DFT results

| Compound | Case | Theory | Remark | Fermi level above the conduction band edge (undoped host with as many electrons in jellium) [eV] |
|---|---|---|---|---|
| R3m InGaZnO4 with 11.1% of the In atoms replaced by Re (1.4×10²¹ cm⁻³) | non-SOC calculation, crystal with distinct Ga and Zn layers, ordered array of charge-neutral dopants, undoped lattice constants from r2SCAN | HSE06 on r²SCAN geometries | not checked against measurements | 1.374 |